Simulation summary

At the PBEsol ΔSCF on r²SCAN+rVV10 geometries level, a surface Ru atom (bonded to H and 9 Ru, and to B of the adsorbate; 0.1 Å above the adsorbate-free surface's top heavy atom; one of 3 alike) beside reacted B2H6 (split into B2H5 (on Ru) and H (on Ru)) on clean Ru(0001) surface (coverage = 0.99/nm2) (remark: its lab check passed, but had no case like this; other products may be lower) shows a binding energy of the Ru 3d5/2 photoemission line (zero at the Fermi level, calibrated using one measured line) of 279.82 eV and a Ru 3d5/2 binding energy shift relative to the substrate peak of -0.17 eV.